Simulation summary

compound, space group, theory, average Bader charge of Ti [e], average Bader charge of Ru [e], average Bader charge of Rh [e], average Bader charge of Zn [e]
TiRuRhZn, "P4mm, No. 99", DFT-r2SCAN, 1.49, -0.91, -0.90, 0.31